DFT results

Ta2W2CN3 [P3m1]; hybrid DFT (HSE06); computed energy gap: 0.00 eV